| formula | symmetry | functional | result | measured |
|---|---|---|---|---|
| HgPdF6 | R-3, rhombohedral | r2SCAN+rVV10 | calculated density 6.54 g/cc; formation energy ΔEcp relative to the most competing phases -40 meV/atom; energy of cohesion 2.88 eV per atom | - |
| cubic rubidium lead fluoride | - | DFT-r2SCAN | calculated density 5.26 g/cc; formation energy ΔEcp relative to the most competing phases 61 meV/atom; energy of cohesion 3.88 eV per atom | - |
| gamma-palladium(II) chloride | - | r2SCAN+rVV10 | calculated density 4.53 g/cc; energy of cohesion 3.07 eV per atom | PdCl2 (orthorhombic, Pnnm): density 4 g/cm³ (291 K); PdCl2 (phase not stated): cohesive energy 2.83 eV per atom (heats of formation) |
| LiCaNi2P2 | P-3m1, trigonal | DFT-r2SCAN | calculated density 4.39 g/cc; formation energy ΔEcp relative to the most competing phases 32 meV/atom; energy of cohesion 4.16 eV per atom; total DOS at the Fermi energy 0.52 per eV per atom | - |